Task: estimate the r2SCAN meta-GGA result for RbPaIrO6 (Imma).
Answer: rubidium 4p occupation number per atom 6.0, mean energy of the filled rubidium 4p states measured from the valence band edge -9.91 eV, protactinium 6d occupation number per atom 1.6, mean energy of the filled protactinium 6d states measured from the valence band edge -3.32 eV, protactinium 5f occupation number per atom 1.5 and mean energy of the filled protactinium 5f states measured from the valence band edge -2.00 eV

Task: estimate the r2SCAN meta-GGA result for In₂PdBa₈ (C2/m).
Answer: barium 5p occupation number per atom 6.0, occupied Ba 5p band center relative to the Fermi level -14.46 eV, palladium 4d occupation number per atom 9.7, occupied Pd 4d band center relative to the Fermi level -2.50 eV, indium 5s occupation number per atom 1.7 and occupied In 5s band center relative to the Fermi level -4.85 eV

Task: estimate the r2SCAN+rVV10 result for C12H4O2S5 (P-1).
Answer: sulfur 3p occupation number per atom 3.3 and mean energy of the filled sulfur 3p states measured from the valence band edge -5.00 eV

Q: What does r2SCAN+rVV10 give for RhBa₆N (C2/m)?
A: The barium 5p occupation number per atom is 6.0, the occupied Ba 5p band center relative to the Fermi level is -14.11 eV, the rhodium 4d occupation number per atom is 9.1, the occupied Rh 4d band center relative to the Fermi level is -1.89 eV, the nitrogen 2p occupation number per atom is 4.7 and the occupied N 2p band center relative to the Fermi level is -1.97 eV.

Task: estimate the r2SCAN meta-GGA result for VCoRhGe (I-4m2).
Answer: germanium 4s occupation number per atom 1.4, occupied Ge 4s band center relative to the Fermi level -10.36 eV, germanium 4p occupation number per atom 3.1 and occupied Ge 4p band center relative to the Fermi level -4.75 eV

Task: estimate the r2SCAN meta-GGA result for CeEuOS2 (P4/nmm).
Answer: europium 4f occupation number per atom 6.6, occupied Eu 4f band center relative to the Fermi level -0.48 eV, oxygen 2p occupation number per atom 4.6, occupied O 2p band center relative to the Fermi level -4.21 eV, sulfur 3p occupation number per atom 4.6 and occupied S 3p band center relative to the Fermi level -2.52 eV

Task: estimate the r2SCAN meta-GGA result for UBaNaN₃ (C2/c).
Answer: barium 5p occupation number per atom 5.9, mean energy of the filled barium 5p states measured from the valence band edge -12.77 eV, uranium 6d occupation number per atom 2.3, mean energy of the filled uranium 6d states measured from the valence band edge -3.17 eV, uranium 5f occupation number per atom 2.7 and mean energy of the filled uranium 5f states measured from the valence band edge -1.63 eV

Q: What does r2SCAN meta-GGA give for Rh₆RuMn (P4/mmm)?
A: The manganese 3d occupation number per atom is 5.5, the occupied Mn 3d band center relative to the Fermi level is -2.95 eV, the ruthenium 4d occupation number per atom is 7.1, the occupied Ru 4d band center relative to the Fermi level is -3.24 eV, the rhodium 4d occupation number per atom is 8.2 and the occupied Rh 4d band center relative to the Fermi level is -3.09 eV.

Task: estimate the r2SCAN meta-GGA result for GaMnZr (Amm2).
Answer: zirconium 4d occupation number per atom 3.1, occupied Zr 4d band center relative to the Fermi level -1.74 eV, manganese 3d occupation number per atom 5.6, occupied Mn 3d band center relative to the Fermi level -2.64 eV, gallium 4s occupation number per atom 1.1 and occupied Ga 4s band center relative to the Fermi level -7.06 eV

Task: estimate the r2SCAN meta-GGA result for Zn₃ZrY₂ (P3̄m1).
Answer: yttrium 4d occupation number per atom 2.6, occupied Y 4d band center relative to the Fermi level -1.78 eV, zirconium 4d occupation number per atom 3.4, occupied Zr 4d band center relative to the Fermi level -1.43 eV, zinc 3d occupation number per atom 9.9 and occupied Zn 3d band center relative to the Fermi level -7.20 eV

Q: What does r2SCAN meta-GGA give for AlPd₂Hf₂Sb (I4̄2d)?
A: The antimony 5s occupation number per atom is 1.5, the mean energy of the filled antimony 5s states measured from the valence band edge is -10.15 eV, the antimony 5p occupation number per atom is 3.7 and the mean energy of the filled antimony 5p states measured from the valence band edge is -3.53 eV.

Task: estimate the r2SCAN meta-GGA result for BiAuPd₃ (P2₁/m).
Answer: bismuth 6p occupation number per atom 3.1 and occupied Bi 6p band center relative to the Fermi level -4.19 eV

Task: estimate the r2SCAN meta-GGA result for Rh2PtGa2 (P-3m1).
Answer: gallium 4p occupation number per atom 2.1 and occupied Ga 4p band center relative to the Fermi level -3.75 eV

Q: What does r2SCAN meta-GGA give for Cs₃LaN₁₈ (P1̄)?
A: The nitrogen 2p occupation number per atom is 3.2 and the mean energy of the filled nitrogen 2p states measured from the valence band edge is -4.15 eV.

Task: estimate the r2SCAN+rVV10 result for Li(N2H4)2(BH4) (Pca21).
Answer: boron 2p occupation number per atom 2.8, mean energy of the filled boron 2p states measured from the valence band edge -0.84 eV, nitrogen 2p occupation number per atom 3.9, mean energy of the filled nitrogen 2p states measured from the valence band edge -3.92 eV, hydrogen 1s occupation number per atom 0.6 and mean energy of the filled hydrogen 1s states measured from the valence band edge -3.68 eV

Q: What does r2SCAN meta-GGA give for ordered Zr₀.₅Ti₁.₅Fe (P4/mmm)?
A: The zirconium 4d occupation number per atom is 3.4, the occupied Zr 4d band center relative to the Fermi level is -1.30 eV, the titanium 3d occupation number per atom is 2.9, the occupied Ti 3d band center relative to the Fermi level is -1.78 eV, the iron 3d occupation number per atom is 6.9 and the occupied Fe 3d band center relative to the Fermi level is -1.93 eV.

Task: estimate the r2SCAN meta-GGA result for Cu₃AsS₃ (C2/c).
Answer: copper 3d occupation number per atom 9.7, mean energy of the filled copper 3d states measured from the valence band edge -2.30 eV, arsenic 4s occupation number per atom 1.8, mean energy of the filled arsenic 4s states measured from the valence band edge -11.44 eV, arsenic 4p occupation number per atom 2.9 and sulfur 3p occupation number per atom 4.7

Q: What does r2SCAN meta-GGA give for ZnMnRbH₆ (P6̄m2)?
A: The hydrogen 1s occupation number per atom is 1.4 and the mean energy of the filled hydrogen 1s states measured from the valence band edge is -4.90 eV.

Task: estimate the r2SCAN meta-GGA result for AlTlSi₃O₈ (P1̄).
Answer: thallium 6s occupation number per atom 1.9, mean energy of the filled thallium 6s states measured from the valence band edge -1.85 eV, thallium 6p occupation number per atom 0.4, mean energy of the filled thallium 6p states measured from the valence band edge -2.30 eV, aluminum 3p occupation number per atom 0.7 and mean energy of the filled aluminum 3p states measured from the valence band edge -3.53 eV

Task: estimate the r2SCAN meta-GGA result for ZrAlSr₂S₅ (Cmc2₁).
Answer: aluminum 3p occupation number per atom 1.6, zirconium 4d occupation number per atom 2.8, sulfur 3p occupation number per atom 5.0 and occupied S 3p band center relative to the Fermi level -4.61 eV

Task: estimate the r2SCAN+rVV10 result for TlNa₂KI₄ (P2/m).
Answer: potassium 3p occupation number per atom 6.0, mean energy of the filled potassium 3p states measured from the valence band edge -13.00 eV, thallium 6s occupation number per atom 2.0, mean energy of the filled thallium 6s states measured from the valence band edge -3.87 eV, thallium 6p occupation number per atom 1.0 and iodine 5p occupation number per atom 5.6

Task: estimate the r2SCAN+rVV10 result for C₁₅H₁₁NO₄S (P1̄).
Answer: carbon 2p occupation number per atom 2.8, mean energy of the filled carbon 2p states measured from the valence band edge -4.64 eV, hydrogen 1s occupation number per atom 0.7, mean energy of the filled hydrogen 1s states measured from the valence band edge -5.80 eV, oxygen 2p occupation number per atom 4.6 and mean energy of the filled oxygen 2p states measured from the valence band edge -3.52 eV

Q: What does r2SCAN meta-GGA give for LuBaHO₂ (P3₂21)?
A: The oxygen 2p occupation number per atom is 5.1, the mean energy of the filled oxygen 2p states measured from the valence band edge is -1.83 eV, the hydrogen 1s occupation number per atom is 1.4 and the mean energy of the filled hydrogen 1s states measured from the valence band edge is -1.79 eV.

Q: What does r2SCAN+rVV10 give for NpPtCsS₃ (Cmcm)?
A: The cesium 5p occupation number per atom is 6.0, the occupied Cs 5p band center relative to the Fermi level is -8.62 eV, the platinum 5d occupation number per atom is 8.7, the occupied Pt 5d band center relative to the Fermi level is -3.24 eV, the neptunium 6d occupation number per atom is 2.5 and the neptunium 5f occupation number per atom is 4.0.